Computed values

* a-InGaZnO₄ model prepared by cooling at 270 K/ps, 21 O atoms (those within 4 Å of the defect) at an O vacancy holding one H (charge -1; as H on metal; the missing O was bonded to 1 In and 3 Zn; nearest metals In at 1.6 Å, In at 1.8 Å, Zn at 2.0 Å, Zn at 3.6 Å and In at 3.9 Å): r²SCAN (remark: not checked against measurements; a learned potential made the glass; metals trap two of the electrons, and in HSE06 such forms are almost never as stable as charge +1; includes a lasting rearrangement of the glass; without the cell's charged background, about 0.2 eV higher per unit of positive charge) average defect-induced change in the initial-state O 1s binding energy of the same atoms 0.07 eV